Compound  Symmetry  Case  Theory  Remark  Result
Fe3Co  Cmmm  (010) surface, 5.9 Å film  DFT-LDA  -  density of states within about 0.2 eV of the Fermi energy 1.040 states/eV per atom; near-EF spin polarization -37.58 %; maximum local spin moment 2.545 μ_B
B11 TiCu  -  -  DFT-LDA  -  density of states within about 0.2 eV of the Fermi energy 0.620 states/eV per atom; Fermi-surface average of vF 3.839 10⁵ m/s
Pt2GeSi  Pmn21  (100) surface, 5.4 Å film  DFT (PBEsol)  -  density of states within about 0.2 eV of the Fermi energy 0.439 states/eV per atom
Hf3Ge2  P4/mbm, No. 127  (100) slab, 3.5 Å slab  r2SCAN meta-GGA  -  density of states within about 0.2 eV of the Fermi energy 1.217 states/eV per atom
Ta4WTiC6  C2/m, No. 12  (010) slab, 9.4 Å slab  r²SCAN+rVV10  -  density of states within about 0.2 eV of the Fermi energy 0.338 states/eV per atom
gamma′-NbCo3  -  (111) slab, 6.2 Å slab  vdW-DF-cx  -  density of states within about 0.2 eV of the Fermi energy 1.791 states/eV per atom
AgCu2Sn  Cmcm  (001) surface, 8.8 Å film  DFT (PBEsol)  -  density of states within about 0.2 eV of the Fermi energy 0.304 states/eV per atom
Pt2Ga3  P-3m1, No. 164  (0001) slab, 20.9 Å slab  WC  -  density of states within about 0.2 eV of the Fermi energy 0.206 states/eV per atom
Ti  -  (10-10)-oriented slab, thickness ≈ 11 Å  DFT (PBE)  -  density of states within about 0.2 eV of the Fermi energy 1.333 states/eV per atom
NiSb2Te4  R-3m  sheet, 2 layers  rev-vdW-DF2  -  density of states within about 0.2 eV of the Fermi energy 0.675 states/eV per atom
face-centered cubic Au  -  (111) slab, 7.1 Å slab  revPBE+D3(BJ)  doubtful  density of states within about 0.2 eV of the Fermi energy 0.312 states/eV per atom
hexagonal close-packed Al  -  (11-20) slab, 9.9 Å slab  DFT (PBE)  -  density of states within about 0.2 eV of the Fermi energy 0.504 states/eV per atom
B2 MgAu  Pm-3m, No. 221  (110) slab, 16.1 Å slab  DFT (PBE)  -  density of states within about 0.2 eV of the Fermi energy 0.321 states/eV per atom
CdSnSb2  R3m, No. 160  (11-20) slab, 6.9 Å slab  r2SCAN meta-GGA  -  density of states within about 0.2 eV of the Fermi energy 0.510 states/eV per atom
W  -  (111)-oriented slab, thickness of about 7 Å, with substitution of the outermost W by Ta  r²SCAN+rVV10  doubtful  density of states within about 0.2 eV of the Fermi energy 0.473 states/eV per atom
Fe2Co  -  (010)-oriented slab, t_film ≈ 8 Å, surface ∥ parent {110}_cubic  DFT-LDA  -  density of states within about 0.2 eV of the Fermi energy 1.130 states/eV per atom; near-EF spin polarization -36.62 %; maximum local spin moment 2.558 μ_B
InBi  P4/nmm, No. 129  (100) slab, 12.2 Å slab  DFT (PBEsol)  doubtful  density of states within about 0.2 eV of the Fermi energy 0.486 states/eV per atom
fcc Ag  -  (001) slab, 8.0 Å slab  r2SCAN meta-GGA  -  density of states within about 0.2 eV of the Fermi energy 0.250 states/eV per atom
ZrSeTe  P3m1, No. 156  2D sheet, 2-layer slab  BLYP  -  density of states within about 0.2 eV of the Fermi energy 0.244 states/eV per atom
Hf2VS4Se2  Cm, No. 8  -  DFT-LDA  -  density of states within about 0.2 eV of the Fermi energy 0.491 states/eV per atom; near-EF spin polarization 79.85 %; maximum local spin moment 1.125 μ_B
NbC  -  (001)-oriented slab, thickness ≈ 9 Å  DFT (PBE)  -  density of states within about 0.2 eV of the Fermi energy 0.406 states/eV per atom
ordered Zr0.2Ti0.8N  Immm, No. 71  (001) slab, 22.7 Å slab  optB88-vdW  -  density of states within about 0.2 eV of the Fermi energy 0.457 states/eV per atom
TiCoSi  Pnma, No. 62  (010) slab, 3.7 Å slab  DFT (PBEsol)  -  density of states within about 0.2 eV of the Fermi energy 0.894 states/eV per atom
PtPdGe2  P21/m, No. 11  (010) slab, 7.3 Å slab  DFT-LDA  -  density of states within about 0.2 eV of the Fermi energy 0.392 states/eV per atom